Pd4AlGe (space group Pmc21, #26) | r²SCAN | ρ × λ (worst axis): 38.5 ×10⁻¹⁶ Ω m²
V4Cr3Pt (space group P4/mmm, #123) | r²SCAN | ρ × λ (worst axis): 17.0 ×10⁻¹⁶ Ω m² | charge-current spin polarization Pj: 36 %
CaNiCu2 (space group R-3m, #166) | r²SCAN | ρ × λ (worst axis): 15.5 ×10⁻¹⁶ Ω m²
CePdSn (space group P-62m) | r²SCAN | ρ × λ (worst axis): 71.3 ×10⁻¹⁶ Ω m²
Ti2Ru3Al (space group P4/mmm, #123) | r²SCAN | ρ × λ (worst axis): 13.6 ×10⁻¹⁶ Ω m²
ErIrGe2 (space group Immm, #71) | r²SCAN | ρ × λ (worst axis): 47.4 ×10⁻¹⁶ Ω m²
Mg5Pt (space group Cmcm, #63) | r²SCAN | ρ × λ (worst axis): 16.0 ×10⁻¹⁶ Ω m²
YPt2Zn3 (space group P6/mmm, #191) | r²SCAN | ρ × λ (worst axis): 13.7 ×10⁻¹⁶ Ω m²
Hf2S (space group P63/mmc, #194) | r²SCAN | ρ × λ (worst axis): 26.4 ×10⁻¹⁶ Ω m²
Y2ScAgC (space group P4/mmm) | r²SCAN | ρ × λ (worst axis): 27.0 ×10⁻¹⁶ Ω m² | charge-current spin polarization Pj: -17 %
Pb4HgSe5 (space group I4/mmm, #139) | r2SCAN+rVV10 | ρ × λ (worst axis): 444 ×10⁻¹⁶ Ω m²
Ti2Mo2C3 (space group C2/m, #12) | r²SCAN | ρ × λ (worst axis): 22.7 ×10⁻¹⁶ Ω m²